At the r2SCAN meta-GGA level, the (101) surface of Ba<sub>3</sub>SiO<sub>5</sub> (I4/mcm) shows an E<sub>surf</sub> of 0.80 J/m2. At the r2SCAN meta-GGA level, a neutral N vacancy in KZr2N3 (I4/mmm) shows a change in net magnetic moment per vacancy of 0.00 μ_B. According to r2SCAN meta-GGA, the (112) surface of Mn<sub>2</sub>Co<sub>2</sub>PdSb<sub>2</sub> (P-4m2) (slab: large) has a r²SCAN ΔE<sub>ads</sub>(O) of -0.62 eV. According to r2SCAN meta-GGA, the (001) surface of CoAs (Pnma) has an E<sub>surf</sub> of 1.12 J/m2. According to r2SCAN+rVV10, the (0001) surface of KPt<sub>2</sub>Te<sub>3</sub> (R-3m) has an ionization energy of 3.66 eV. At the r2SCAN meta-GGA level, EuF2 (Fm-3m) shows a G of 33 GPa and a modulus of elasticity in tension of 86 GPa. When EuF2 (Fm-3m) is measured, the shear modulus is 30.79 GPa (fluorite, single crystal, 300 K, Hill average of single-crystal constants, ultrasonic pulse). According to r2SCAN meta-GGA, Ta<sub>2</sub>WSb (P4/nmm) has an enthalpy of formation of -0.07 eV per atom. At the r2SCAN meta-GGA level, Mo<sub>4</sub>PdAuN<sub>2</sub> (P-3m1) shows a volume per atom of 13.0 Å³/atom. At the r2SCAN meta-GGA level, FePdP (P-62m) shows a largest atom-resolved magnetic moment of 2.17 μ_B, a magnetization of 0.00 T, an unsigned degree of spin polarisation at E<sub>F</sub> of 0.00 % and an E(lowest non-FM order) − E(FM) of -82 meV per magnetic atom. At the r2SCAN meta-GGA level, Na<sub>4</sub>UO<sub>5</sub> (I4/m) shows a G of 40 GPa and a modulus of elasticity in tension of 97 GPa. At the r2SCAN meta-GGA level, Hf<sub>15</sub>MoC<sub>16</sub> (Im-3m) shows a net magnetization of 0.00 μ_B/atom. At the r2SCAN meta-GGA level, Y3B10Se2 (I4/mmm) (no spin) shows an enthalpy of formation of -0.58 eV per atom. According to r2SCAN meta-GGA, the (20-3) surface of Y<sub>2</sub>Sc<sub>3</sub>O<sub>7</sub> (C2/m) has an E<sub>surf</sub> of 1.35 J/m2. At the HSE06 hybrid DFT level, InBrCl<sub>2</sub> (Fddd) shows a theoretical minimum direct band gap of 4.15 eV and a theoretical E<sub>g</sub>^SOC of 4.10 eV. According to G₀W₀@r2SCAN (with r2SCAN's spin-orbit coupling added), MgCdZnAs<sub>2</sub> (P3m1) has a theoretical G0W0+SOC direct band gap of 0.90 eV and a theoretical offset of the smallest direct gap above the band gap in G0W0 with SOC of 0.27 eV. At the r2SCAN meta-GGA level, weberite-type La3TaO7 (Cmcm) shows a G of 72 GPa and a modulus of elasticity in tension of 183 GPa. At the r2SCAN meta-GGA level, the (110) surface of Ba<sub>4</sub>Ag<sub>3</sub>Si<sub>20</sub> (P-43n) shows an E<sub>surf</sub> of 0.86 J/m2. At the r2SCAN meta-GGA level, monoclinic YNbO<sub>4</sub> shows an incompressibility of 151 GPa. At the the study of a defect in HSE06 (on r2SCAN's structures) level, fluorine at the oxygen position in Ba<sub>2</sub>HfSnO<sub>6</sub> (Fm-3m) shows a dopant donor level below the CBM (HSE06) of 1.30 eV, a defect acceptor ionization energy E<sub>A</sub> − E<sub>V</sub> calculated with HSE06 of 4.52 eV and a deepest defect level from the nearest band edge (HSE06) of 1.30 eV. At the r2SCAN meta-GGA level, MnInN<sub>2</sub> (I-42d) shows a volume per atom of 13.7 Å³/atom. According to r2SCAN+rVV10, AgSi2P3 (Cmc21) has a G of 47 GPa and a modulus of elasticity in tension of 121 GPa. At the r2SCAN meta-GGA level, the (101) surface of Zr<sub>30</sub>Ag<sub>5</sub>In<sub>12</sub>Ga (I422) shows an E<sub>surf</sub> of 1.65 J/m2. According to the study of doping limits (r2SCAN, against HSE06's band edges), Ge20Si3 (Pm-3n) has a p-type doping limit above the VBM of -0.56 eV, an n-type doping limit below the conduction band minimum of -0.34 eV and a max(n-type doping limit below CBM, p-type doping limit above VBM) of -0.34 eV. At the r2SCAN meta-GGA level, the (013) surface of η-Ta<sub>2</sub>N<sub>3</sub> shows an E<sub>surf</sub> of 1.64 J/m2. According to r2SCAN meta-GGA, the (112) surface of Nb<sub>5</sub>Si<sub>3</sub> (I4/mcm) has an E<sub>surf</sub> of 2.40 J/m2. According to r2SCAN+rVV10, the (10-10) surface of In2PbP2 (P63/mmc) has a work function of 3.84 eV. According to HSE06 hybrid DFT, PbMg7S8 (F-43m) has a theoretical bandgap energy of 2.21 eV. According to r2SCAN+rVV10, the (110) surface of SrO (Pm-3m) (remark: a learned potential puts a cut that couldn't be used 0.70 J/m² lower; the crystal distorts in a learned potential) has an electron affinity at the semilocal level of 0.29 eV and a semilocal ionisation potential IP = E<sub>vac</sub> − E<sub>V</sub> of 3.57 eV. Experiment gives SrO (Fm-3m) an electron affinity of 1 eV. According to r2SCANh, Ca2Sn2OsO4(SO4)5 (P1) (remark: the magnetic order is undecided) has a largest atom-resolved magnetic moment of 0.62 μ_B, a magnetization of 0.05 T and an E(lowest non-FM order) − E(FM) of 0.0 meV per magnetic atom. According to r2SCAN meta-GGA, Ba3Pd4 (Immm) has a net magnetization of 0.00 μ_B/atom. At the r2SCAN meta-GGA level, the (111) surface of Mg<sub>4</sub>Si<sub>7</sub>O<sub>18</sub> (Cccm) shows an E<sub>surf</sub> of 1.31 J/m2. At the r2SCAN meta-GGA level, Zr<sub>3</sub>AuGa (P4<sub>2</sub>nm) (remark: the magnetic order is undecided) shows a largest atom-resolved magnetic moment of 0.29 μ_B, a magnetization of 0.08 T, an unsigned degree of spin polarisation at E<sub>F</sub> of 21 % and an E(lowest non-FM order) − E(FM) of -2.4 meV per magnetic atom.